Simulation summary

1. Zn2AgMg4Sr (R-3m): HSE06 density of states N(E) averaged over approximately EF ± 0.4 eV 0.370 states/eV per atom, Voigt–Reuss–Hill shear modulus 19.91 GPa, Hill Young's modulus EH 50.06 GPa, elastic stiffness constant C11 77.59 GPa, elastic stiffness constant C12 21.99 GPa, elastic stiffness constant C13 19.33 GPa
2. Ga3NiY3Si2 (P31m), Vac_Y[0], simulation box of 27 atoms: SOGGA11 density of states N(E) averaged over approximately EF ± 0.4 eV 0.405 states/eV per atom
3. PtPd3Ga4 (R3): GAM density of states N(E) averaged over approximately EF ± 0.4 eV 0.273 states/eV per atom
4. Ru8GeSi7 (P4/mmm), neutral Si vacancy (site 1 of 5), 32-atom cell: HSE06 density of states N(E) averaged over approximately EF ± 0.4 eV 0.166 states/eV per atom
5. Sc2AsO (R-3m), Ge substituting for As, 1 in 7: MS-B86bl density of states N(E) averaged over approximately EF ± 0.4 eV 0.376 states/eV per atom
6. ε-FeSi-type NiSi: mBEEF density of states N(E) averaged over approximately EF ± 0.4 eV 0.337 states/eV per atom
7. delta-Al3FeSi2 (Pbcn), Ge_Al (10-fold site), 1 in every 12 substituted: HSE06 (remark: doubtful) density of states N(E) averaged over approximately EF ± 0.4 eV 0.205 states/eV per atom
8. Sn2Cu (Fm-3m): PBEsol (remark: doubtful) density of states N(E) averaged over approximately EF ± 0.4 eV 0.509 states/eV per atom
9. AgPt4La (F-43m), Cd_Ag, 1 in every 4 substituted: LDA density of states N(E) averaged over approximately EF ± 0.4 eV 0.538 states/eV per atom
10. Bi3Ga3Sc10 (P-62m), Sc_Bi[0], simulation box of 32 atoms: r2SCAN density of states N(E) averaged over approximately EF ± 0.4 eV 0.824 states/eV per atom
11. Zn2Mg5Sr (Immm), Vac_Zn[0], simulation box of 24 atoms: PBEsol density of states N(E) averaged over approximately EF ± 0.4 eV 0.487 states/eV per atom
12. Mo2VWSe8 (Cm): rev-vdW-DF2 density of states N(E) averaged over approximately EF ± 0.4 eV 0.380 states/eV per atom, mixing energy relative to WV3Se8 and WMo3Se8 in the Cm structure 6.228 meV/atom